{"compound": "γ2′-CdAu", "method": "RPBE", "remark": "not checked against measurements", "(ħω_p,a)² [eV²]": 77.2, "b-axis Drude plasma energy squared [eV²]": 68.5, "ħ²ω_p² (Drude, E ∥ c) [eV²]": 69.6}
{"compound": "orthorhombic AlCu₃", "space_group": "Pmmn", "system": "with the a axis shorter than b", "method": "RPBE", "remark": "not checked against measurements", "(ħω_p,a)² [eV²]": 75.3, "b-axis Drude plasma energy squared [eV²]": 56.2, "ħ²ω_p² (Drude, E ∥ c) [eV²]": 58.8}
{"compound": "tetragonal Rh₂CaGe₂", "space_group": "I4/mmm", "method": "DFT (PBEsol)", "remark": "not checked against measurements", "(ħω_p,a)² [eV²]": 14.1, "ħ²ω_p² (Drude, E ∥ c) [eV²]": 27.3}
{"compound": "D022 vanadium trialuminide", "system": "D022 structure", "method": "DFT (PBEsol)", "remark": "not checked against measurements", "(ħω_p,a)² [eV²]": 1.49, "ħ²ω_p² (Drude, E ∥ c) [eV²]": 2.09}
{"compound": "Heusler Ga₂RhLi", "method": "DFT (PBEsol)", "remark": "not checked against measurements", "(ħω_p)² [eV²]": 55.3}
{"compound": "hexagonal IrAl₃", "space_group": "P6₃/mmc", "method": "r2SCAN + spin-orbit coupling", "remark": "not checked against measurements; the lattice has imaginary phonons at 295 K in one or more functionals", "(ħω_p,a)² [eV²]": 10.0, "ħ²ω_p² (Drude, E ∥ c) [eV²]": 12.2}
{"compound": "LuOs2Si2", "space_group": "I4/mmm", "method": "r2SCAN meta-GGA", "remark": "not checked against measurements", "(ħω_p,a)² [eV²]": 20.1, "ħ²ω_p² (Drude, E ∥ c) [eV²]": 27.6}
{"compound": "cubic InPdLi₂", "space_group": "F4̄3m", "method": "RPBE", "remark": "not checked against measurements", "(ħω_p)² [eV²]": 47.3}